Q: What does DFT-HSE06 give for Ni_Si in c-Si (charge -2, spin 1, about C3v symmetry, nucleus: Si with 4 Si at 2.36 to 2.37 Å, 3.8 Å from the atom with the most spin, mean of 6 alike) (remark: the isotropic part lacks core polarization)?
A: The A_iso(²⁹Si) is -13.7 MHz and the A_dip(²⁹Si) (A∥ = A_iso + 2A_dip) is -1.42 MHz.